formula  space group  case  method  electron affinity [eV]
Ga4N2PAs  Cm, no. 8  (010) slab, 8.8 Å thin film  hybrid DFT (HSE06)  4.2
Li2CaAg2P2  R-3m  (10-11) surface, 10.9 Å film  DFT (PBEsol)  3.2